Crystal; Case; Functional; Remark; log₁₀ of the upper-bound high-pressure-limit rate coefficient in s⁻¹ at 200 °C; log₁₀ of the upper-bound high-pressure-limit rate coefficient in s⁻¹ at 300 °C; log₁₀ of the upper-bound high-pressure-limit rate coefficient in s⁻¹ at 400 °C
the gas-phase reaction AuCl(OH2) → AuCl + H2O; -; a collision-limit estimate on PBE0-D3(BJ); not checked against measurements; 4.6; 6.7; 8.1
gas-phase reaction RhCl(cod) → RhCl + cod; cod: 1,5-cyclooctadiene; a collision-limit estimate on PBE0-D3(BJ); "not checked against measurements; spin-orbit coupling is treated only roughly"; -16.9; -10.6; -6.1